Calculated properties

LDA on r²SCAN+rVV10 geometries gives a free-standing α-PbO2-type (Pbcn) TiO2(001) slab with 3 cation layers (indexed on a 4.5 × 5.5 × 4.9 Å cell, bare) (remark: not checked against measurements) a surface energy (mean of both faces) of 1.56 J/m2 and a magnitude of the difference between its faces' vacuum levels of 0.00 eV.

r²SCAN+rVV10 predicts that a freestanding (110)-oriented Hf0.5Zr0.5O2 thin film 10 cation layers thick, cut from the ferroelectric orthorhombic Pca2_1 phase (polar axis c, Hf and Zr in alternate planes, bare) (remark: not checked against measurements) has a surface energy (mean of both faces) of 1.97 J/m2, an energy relative to the bulk monoclinic (P21/c) phase of 491.2 meV per cation, an energy of the crystal that it was cut from relative to the bulk monoclinic (P21/c) phase of 39.3 meV per cation and a magnitude of the difference between its faces' vacuum levels of 0.01 eV.

RPBE//rev-vdW-DF2 predicts that AlCu(111) surface in C2/m, monoclinic (outer planes as cut: Cu2/Al/Al/Cu at depths of 0.0/0.3/0.4/1.1 Å, axes: 12.1 × 4.1 × 6.9 Å) (remark: not checked against measurements) has a surface energy (at mid-range chemical potentials) of 1.46 J/m2.

HSE06 on r²SCAN+rVV10 geometries gives a freestanding (110)-oriented monoclinic ZrO2 (P21/c) thin film with a thickness of 8 cation layers (at +1.5% biaxial strain, bare) (remark: not checked against measurements) a surface energy (mean of both faces, relative to the equally strained crystal) of 1.33 J/m2, an energy relative to the bulk monoclinic (P21/c) phase without strain of 426.2 meV per cation, an energy of the equally strained crystal that it was cut from relative to the bulk monoclinic (P21/c) phase without strain of 13.6 meV per cation and a magnitude of the difference between its faces' vacuum levels of 0.00 eV.

r²SCAN+rVV10//rev-vdW-DF2 gives TiSi2(001) surface in Fddd, orthorhombic (axes: 4.8 × 8.3 × 8.5 Å) (remark: not checked against measurements) a surface energy of 2.25 J/m2.

LDA on r²SCAN+rVV10 geometries gives a freestanding (001)-oriented HfO2 thin film 6 cation layers thick, cut from the ferroelectric orthorhombic Pca2_1 phase (polar axis c, with 4 H2O taken up on each face and 1 × (H⁺ taken off on the positive face and H⁺ added on the negative face) per 26 Å² cell) (remark: not checked against measurements) a surface energy (mean of both faces, relative to the crystal and free H2O at 0 K) of -1.80 J/m2, an energy relative to the bulk monoclinic (P21/c) phase and free H2O at 0 K of -443.3 meV per cation and an energy of the crystal that it was cut from relative to the bulk monoclinic (P21/c) phase of 48.6 meV per cation.

rev-vdW-DF2 predicts that Ni2Si(102) surface in Pnma, orthorhombic (outer planes as cut: Si/Ni/Ni/Ni2 at depths of 0.0/0.2/0.7/1.1 Å, axes: 5.0 × 3.7 × 7.0 Å) (remark: not checked against measurements) has a surface energy (at mid-range chemical potentials) of 2.55 J/m2, a surface energy (Si-poor limit) of 2.40 J/m2 and a surface energy (Si-rich limit) of 2.70 J/m2.

optB88-vdW//rev-vdW-DF2 predicts that AlNi(111) surface in Pm-3m, cubic (outer planes as cut: Ni/Al/Ni/Al at depths of 0.0/0.8/1.7/2.5 Å) (remark: not checked against measurements) has a surface energy (at mid-range chemical potentials) of 2.15 J/m2.